Simulation summary

According to optB88-vdW//rev-vdW-DF2, Ru(acac)3 adsorbed on Ru(0001) precovered with 15.7 Si per nm² (1.59 nm² cell, acac: acetylacetonate) (remark: the same calculation in rev-vdW-DF2 missed its lab check on clean surfaces; the search may have missed a lower arrangement of the layer; it binds differently on the clean surface) has a coverage-induced change in adsorption energy from the clean surface (positive if weaker) of 1.84 eV.
At the optB88-vdW//rev-vdW-DF2 level, BH3 adsorbed on Mo(110) precovered with 1.7 (CH3)3CN per nm² (1.75 nm² cell) (remark: the same calculation in rev-vdW-DF2 missed its lab check on clean surfaces; the clean surface's cell may differ in width) shows a coverage-induced change in adsorption energy from the clean surface (positive if weaker) of -0.05 eV.